DFT results

hydroxylated (-111) surface of monoclinic HfO2 with terminal and bridging OH coverages of 2.3 and 2.3 nm⁻², respectively, reaction O-[C3H9Si]* + Ru(EtCp)2 → O-Ru(EtCp)* + [C3H9Si]EtCp (Ru(EtCp)2 = bis(ethylcyclopentadienyl)ruthenium) at a full inhibitor layer of (dimethylamino)trimethylsilane (bound by SiMe3(NMe2) + H* → SiC3H9* + C2H7N; 3.1 per nm²), less one molecule per cell,, 1.31 nm² surface unit cell, gas-phase pressure of 10 Pa | transition-state theory on ωB97M-V//r2SCAN+rVV10 (remark: not checked against measurements; from a constrained structure, not a true saddle; the reference layer relaxed to a lower form; with estimated vibrations) | log10 of the rate constant of the reaction from the adsorbed state in s⁻¹ (250 °C) -33.8